Computed values

compound  space group  system  functional  remark  result
Sc$_2$Zn$_2$O$_5$  P-3m1, #164  -  r²SCAN+rVV10  -  formation enthalpy -2.76 eV per atom
Hf4MoS8Te2  P3m1  -  HSE  -  N(E) within ~0.4 eV of E$_F$ 0.253 states/eV per atom
PtPd$_3$Ni$_4$  I4/mmm, #139  +1.5% biaxial strain in the (001) plane  EAM (force field)  -  E(ε) − E(0) 1.957 meV per atom; mean in-plane stress σ$_∥$ (positive = tensile) 1.542 GPa
PbHgSi2P4  I-4  -  PET-OMat-S (machine-learned potential)  doubtful: it relaxed to a cell whose proportions differ from the given one's by over 8%; without LO-TO splitting  highest Γ-point phonon frequency 454 cm-1